First-principles data

HSE gives Sr₂RhTaO₆ (I4/m, #87) a theoretical minimum vertical gap between the valence and conduction bands of 3.04 eV.
HSE06+D3 predicts that rock salt europium sulfide has a net magnetization of 3.5 Bohr magnetons per atom. Measurements on it find a saturation moment per atom of 3.5 μB (fcc).
GGA-PBE gives KNaSeO₃ (P6₃, #173) a density of 3.11 g/cc, a formation energy with respect to competing phases of 25 meV atom⁻¹ and a cohesive energy of 3.76 eV atom⁻¹.
HSEsol predicts that BaCaI4 (P212121) has a formation energy per atom of -1.9 eV atom⁻¹.